HI(a) + O(a) → OH(a) + I(a) on W(110); RPBE//rev-vdW-DF2; activation barrier from the separately adsorbed reactants: 0.26 eV
step in which adsorbed CH3OH and adsorbed F react to give adsorbed CH3O and adsorbed HF on Mo(321); optB88-vdW//rev-vdW-DF2 (remark: the same calculation in rev-vdW-DF2 missed its lab check); activation barrier from the separately adsorbed reactants: 0.75 eV
reaction Ir(MeCp)(chd)* + H* → Ir(chd)* + MeCpH* on Ir(111), MeCpH: 1-methylcyclopentadiene, chd: 1,3-cyclohexadiene; optB88-vdW//rev-vdW-DF2 (remark: the same calculation in rev-vdW-DF2 missed its lab check; only an estimate, as no saddle converged); activation barrier from the separately adsorbed reactants: 1.10 eV
the reaction Sc(MeCp)2* + H* → Sc(MeCp)* + MeCpH* on Al/Sc-terminated Al3Sc(111), MeCpH: 1-methylcyclopentadiene; RPBE//rev-vdW-DF2 (remark: the surface itself rearranges; only an estimate, as no saddle converged); activation barrier from the separately adsorbed reactants: 1.33 eV
step in which adsorbed C2H5 and adsorbed O react to give adsorbed C2H4 and adsorbed OH on Cu(111); rev-vdW-DF2 (remark: this method missed its lab check); activation barrier from the separately adsorbed reactants: 0.58 eV
reaction NiH(tmeda)Cl* + H* → Ni(tmeda)Cl* + H2* on Al/Ni-terminated NiAl(110), tmeda: tetramethylethylenediamine; RPBE//rev-vdW-DF2 (remark: only an estimate, as no saddle converged; further bonds break past the saddle); activation barrier from the separately adsorbed reactants: 1.18 eV
the reaction cyclo[CCH(O)CH2CH2CCHCH2CH]* + O* → cyclo[CCH(O)CH2CH2CCHCHCH]* + OH* on Rh(211); r2SCAN+rVV10//rev-vdW-DF2 (remark: the same calculation in rev-vdW-DF2 missed its lab check; the slab's lower magnetic state isn't used); activation barrier from the separately adsorbed reactants: 1.49 eV
the reaction IrCl(CO)3* + AlCl2* → Ir(CO)3* + AlCl3* on Al/Ir-terminated IrAl(110); r2SCAN+rVV10//rev-vdW-DF2 (remark: the same calculation in rev-vdW-DF2 missed its lab check; only an estimate, as no saddle converged); activation barrier from the separately adsorbed reactants: 0.10 eV
surface reaction W(CH3)6_ads + H_ads → W(CH3)5_ads + CH4_ads on Si-terminated tetragonal WSi2(112); RPBE//rev-vdW-DF2; activation barrier from the separately adsorbed reactants: 1.30 eV
migration of one CH3CH(CH2)CH3 group from surface-bound Al(CH3CH(CH2)CH3)3Cl to surface-bound RuCl3 to produce Al(CH3CH(CH2)CH3)2Cl* and Ru(CH3CH(CH2)CH3)Cl3* on the Al-terminated RuAl(100) slab; rev-vdW-DF2 (remark: this method missed its lab check; a bond is so stretched that an adsorbate may be little more than its pieces; the barrier may be far too high, as the path may not begin at the reactant's lowest pose; only an estimate, as no saddle converged); activation barrier from the separately adsorbed reactants: 0.88 eV
elementary step SiH4* + Cl* → SiH3* + HCl* on Co/Si-terminated CoSi(100); RPBE//rev-vdW-DF2; activation barrier from the separately adsorbed reactants: 0.68 eV
Al(CH3CH(CH2)CH3)3* + TiBr4* → Al(CH3CH(CH2)CH3)3Br* + TiBr3* on the Al-terminated Al3Ti(110) surface; RPBE//rev-vdW-DF2 (remark: the program warned about an electronic state); activation barrier from the separately adsorbed reactants: 0.06 eV
the reaction Ti(NH)Cl2* + H* → Ti(NH)Cl* + HCl* on N/Ti-terminated TiN(100); rev-vdW-DF2 (remark: this method missed its lab check; the path may rise further; a much lower path may exist; only an estimate, as no saddle converged; a reactant or product has no intact minimum); activation barrier from the separately adsorbed reactants: 2.53 eV
TaI5* + AlH3* → AlH3I* + TaI4* on Al3Ta(110) (Al termination); RPBE//rev-vdW-DF2 (remark: further bonds break past the saddle); activation barrier from the separately adsorbed reactants: 0.58 eV
the reaction Co(CH3)Cl* + H* → CoCl* + CH4* on Al/Co-terminated CoAl(110); optB88-vdW//rev-vdW-DF2 (remark: the same calculation in rev-vdW-DF2 missed its lab check; the saddle is only one stage's, and another may be higher; DFT didn't follow the whole path); activation barrier from the separately adsorbed reactants: 0.55 eV
Langmuir–Hinshelwood step cyclo[C(CH(CH3)2)CHCHC(CH3)(O)CHCH](a) + O(a) → cyclo[C(CH(CH3)2)CHCC(CH3)(O)CHCH](a) + OH(a) over Ru(10-15); RPBE//rev-vdW-DF2 (remark: a much lower path may exist); activation barrier from the separately adsorbed reactants: 2.09 eV
reaction Ni(Me-amd)2* + H* → Ni(Me-amd)* + HMe-amd* on Si-terminated NiSi2(111), HMe-amd: N,N'-dimethylacetamidine, Me-amd: N,N'-dimethylacetamidinate; optB88-vdW//rev-vdW-DF2 (remark: the same calculation in rev-vdW-DF2 missed its lab check; the saddle is only one stage's, and another may be higher; DFT didn't follow the whole path); activation barrier from the separately adsorbed reactants: 1.34 eV
the reaction MoF6* + SiI3* → MoF5* + SiFI3* on Si-terminated Mo3Si(110); optB88-vdW//rev-vdW-DF2 (remark: the same calculation in rev-vdW-DF2 missed its lab check; further bonds break past the saddle); activation barrier from the separately adsorbed reactants: 1.39 eV
reaction H2* + F* → HF* + H* on Si-terminated C49-TiSi2(021) (axes a < c < b); rev-vdW-DF2 (remark: this method missed its lab check); activation barrier from the separately adsorbed reactants: 1.18 eV
the reaction H2O* + Cl* → HCl* + OH* on Si-terminated IrSi(011) (axes b < a < c); rev-vdW-DF2 (remark: this method missed its lab check; only an estimate, as no saddle converged; the top lies below the separated reactants or products); activation barrier from the separately adsorbed reactants: 0.50 eV
PtSi(011) surface step from PtCl2(CO)2* + SiH3* to PtCl(CO)2* + SiH3Cl* (terminating layer Si, crystal axes b < a < c); rev-vdW-DF2 (remark: this method missed its lab check; a pose with a barely broken bond is lower; the barrier may be far too high, as the path may not begin at the reactant's lowest pose; further bonds break past the saddle); activation barrier from the separately adsorbed reactants: 0.39 eV
formation of TiCl3* and HCl* from TiCl4* and H* on the silicon-terminated TiSi(210) surface (indexed with b < c < a); r2SCAN+rVV10//rev-vdW-DF2 (remark: the same calculation in rev-vdW-DF2 missed its lab check); activation barrier from the separately adsorbed reactants: 1.46 eV
formation of MoO2(NH2)* and HCl* from MoO2(NH2)Cl* and H* on the (001) facet of β-Mo2N terminated by both molybdenum and nitrogen; r2SCAN+rVV10//rev-vdW-DF2 (remark: the same calculation in rev-vdW-DF2 missed its lab check; probably too high; only an estimate, as no saddle converged; the top lies below the separated reactants or products); activation barrier from the separately adsorbed reactants: 2.55 eV
reaction Co(EtCp)* + O* → Co(cyclo[C(CHCH3)CHCHCHCH])* + OH* on Co(0001); optB88-vdW//rev-vdW-DF2 (remark: the same calculation in rev-vdW-DF2 missed its lab check); activation barrier from the separately adsorbed reactants: 1.09 eV
surface reaction Al(CH3)2Cl* + TiBr4* → Al(CH3)2BrCl* + TiBr3* on the Al-terminated γ-TiAl(110) surface; rev-vdW-DF2 (remark: this method missed its lab check; the program warned about an electronic state; close to its periodic image, so may depend on the cell's size; only an estimate, as no saddle converged; further bonds break past the saddle); activation barrier from the separately adsorbed reactants: 1.00 eV
step in which adsorbed CH3CH(C)NCHC and adsorbed O react to give adsorbed CH3C(C)NCHC and adsorbed OH on Ni(111); RPBE//rev-vdW-DF2; activation barrier from the separately adsorbed reactants: 1.00 eV
reaction Si3H8* + Cl* → SiH3SiH2SiH2* + HCl* on Sc/Si-terminated ScSi(010) (axes c < a < b); r2SCAN+rVV10//rev-vdW-DF2 (remark: the same calculation in rev-vdW-DF2 missed its lab check; the program warned about an electronic state; freeing the products takes more than this barrier; only an estimate, as no saddle converged; a reactant or product has no intact minimum); activation barrier from the separately adsorbed reactants: 2.28 eV